Simulation summary

rhombohedral Al₄NP₃ (R3m) / DFT-HSE06 / calculated E_g^dir 1.203 eV / reciprocal of the direction-averaged inverse hole effective mass 0.389 mₑ / VRH shear modulus G 48.06 GPa / E_Hill 124.7 GPa / elastic stiffness c11 159.8 GPa / elastic stiffness c12 75.38 GPa
orthorhombic ordered PbSnSeTe₀.₅S₀.₅ (Pmm2) / vdW-DF2 / reciprocal of the direction-averaged inverse hole effective mass 0.144 mₑ
In2Ni2BiSb (P-4m2) / DFT-PBEsol / mean atomic volume 20.5 Å3/atom
rhombohedral ordered Ge₀.₂Si₀.₈ (R3̄m) / GFN1-xTB (tight binding) / mean atomic volume 22.4 Å3/atom
cubic NbAgNi₄ (F4̄3m) / HSEsol / lowest optical-branch frequency at the BZ center (negative for an imaginary mode) 101.7 1/cm
MgLu3O (Pm-3m) / DFT (LDA) (remark: without LO-TO splitting) / highest phonon wavenumber at q = 0 (without LO–TO splitting) 406 1/cm
trigonal Pb₂HgSe₂Te (P3̄m1) / DFT-PBEsol / lowest optical-branch frequency at the BZ center (negative for an imaginary mode) 37.44 1/cm
trigonal Y₃Sb₂Se (P3̄m1) / WC / electronic DOS in a window of about ±0.2 eV centered on the Fermi energy 0.309 states/eV per atom
trigonal Cd₅HgSe₃Te₃ (P3m1) / Stillinger-Weber (force field) / lowest optical-branch frequency at the BZ center (negative for an imaginary mode) 26.27 1/cm
Ca2LaTaO6 (R-3), at 5 GPa / DFT-PBEsol / lowest optical-branch frequency at the BZ center (negative for an imaginary mode) 108.4 1/cm / average high-frequency dielectric constant 4.468 / mean long-wavelength refractive index 2.114 / birefringence (n_e − n_o) -0.018
tetragonal YZrIr₂Al (I4̄m2), -1.2% uniaxial strain along [001] / DFT-HSE06 (remark: without LO-TO splitting) / highest phonon wavenumber at q = 0 (without LO–TO splitting) 337 1/cm
monoclinic SrGeNb₂O₈ (C2/m), -3% biaxial strain in the (001) plane, other dimensions held / PET-OMAD-S (machine-learned potential) / lowest optical-branch frequency at the BZ center (negative for an imaginary mode) 28.72 1/cm
PbSnSSe (R-3m), -1% biaxial strain in the (0001) plane / DFT-PBEsol (remark: without LO-TO splitting) / highest phonon wavenumber at q = 0 (without LO–TO splitting) 227 1/cm
tetragonal Hf₂CrRh (P4/mmm) / DFT-PBEsol / net magnetization 0.21 μB per atom
HfNbAg (P4/nmm) / DFT-r2SCAN / lowest optical-branch frequency at the BZ center (negative for an imaginary mode) 64.73 1/cm
HgMg3S2Te2 (P3m1) / MACE-MPA-0 (machine-learned potential) (remark: without LO-TO splitting) / highest phonon wavenumber at q = 0 (without LO–TO splitting) 347 1/cm